Computed values

When Ag3SI (silver sulfoiodide) [R3, rhombohedral] is calculated with r²SCAN, the E_form is -0.17 eV/atom. We ran r2SCAN+rVV10 on Hg3I [Cmmm] and found that its E_form is -0.09 eV/atom.